{"formula": "monoclinic HfO2", "sg": "P21/c", "case": "Pb on Hf's site, charge -1, spin 1/2, about C1 symmetry, nucleus: O with 3 Hf at 2.08 to 2.21 Å and 1 Pb at 2.40 Å, 2.4 Å from the atom with the most spin", "xc": "r²SCAN on HSE06 geometries", "remark": "this charge is never the stable one", "¹⁷O nuclear quadrupole coupling e²Qq/h [MHz]": -1.27, "net unpaired spin inside the atomic Voronoi polyhedron [electrons]": 0.060}
{"formula": "4H-carborundum", "sg": "No. 186", "case": "N–O defect pair (N_C–O_C), hk configuration on the C sublattice, M = 1 μB (q = 0) and 0 μB (q = -1), metastable geometry in the 0 charge state", "xc": "r2SCAN", "remark": "one charge is never the lowest (negative U); it has rearranged away from the named sites; one vibration describes it poorly; such values missed their lab check", "Huang–Rhys factor on the q = 0 potential energy surface, starting from the q = -1 structure": 16, "effective vibrational energy ħΩ of the charge 0 state along the 0/-1 configuration coordinate [meV]": 40, "effective vibrational energy ħΩ of the charge -1 state along the 0/-1 configuration coordinate [meV]": 34, "emission FWHM at 0 K for hole capture in charge state -1 [eV]": 0.31}